Simulation summary

ZnHfN2 in Pna21, #33 / HSE06 hybrid DFT / ΔH_f -0.99 eV atom⁻¹
ThCu2 in P6/mmm, #191 / r2SCAN meta-GGA / ΔH_f -0.18 eV atom⁻¹
ordered Sr0.8Ca0.2Cl2 in R-3m, #166 / HSE06 hybrid DFT / ΔH_f -2.64 eV atom⁻¹
Ba9Ca17CrO27 in Cm / r²SCAN0 / ΔH_f -2.91 eV atom⁻¹
Hf2HgN in Cmcm, #63 / DFT-LDA / ΔH_f -1.22 eV atom⁻¹
Y4Mo4O11 in Pbam, #55 / r²SCAN+rVV10 / ΔH_f -3.01 eV atom⁻¹
Ba7HgAl16O32 in P1, #1 / r2SCAN meta-GGA / ΔH_f -3.20 eV atom⁻¹
V2TcRu in Fm-3m, #225 / r2SCAN meta-GGA / ΔH_f -0.39 eV atom⁻¹
PtSe in R-3m, #166 / r²SCAN+rVV10 / ΔH_f -0.32 eV atom⁻¹
Sb2TeI in R-3m, #166 / r²SCAN+rVV10 / ΔH_f -0.17 eV atom⁻¹
Zr3Te2S4 in P3m1, #156 / r²SCAN+rVV10 / ΔH_f -1.54 eV atom⁻¹
Hf4N3 in R-3m / r2SCAN meta-GGA / ΔH_f -1.69 eV atom⁻¹
ScCoGe2 in Pbam, #55 / r2SCAN meta-GGA / ΔH_f -0.52 eV atom⁻¹
Nb4NiB in P4/mcc, #124 / r2SCAN meta-GGA / ΔH_f -0.33 eV atom⁻¹
ScGeTe4 in Cmc21, #36 / r²SCAN+rVV10 / ΔH_f -0.57 eV atom⁻¹
Mn4Fe2Ga3 in I4/mmm, #139 / r2SCAN meta-GGA / ΔH_f -0.10 eV atom⁻¹